DFT results

Task: estimate the r2SCAN+rVV10 result for the reaction Si-N + H2 → Si-H + H-N of one molecule with one Si-N bond in hydrogenated a-SiCN containing 21 atom % H (Si46N32C26H28 supercell) (at one 1.74 Å bond picked as typical, with the attacked Si bonded to 2 N and 2 C, and the leaving N to 3 Si at angles of 90° and 129° to the bond, with the molecule beside it, before it reacts) (remark: the glass is a bond-switching model).
Answer: internuclear distance r between the attacked silicon and the leaving nitrogen 1.76 angstrom, interatomic distance from the attacked Si center to the attacking H of the reacting molecule 2.61 angstrom, d(H_attacking–H_transferred) 0.73 angstrom and distance of the transferred hydrogen atom from the leaving nitrogen atom 2.15 angstrom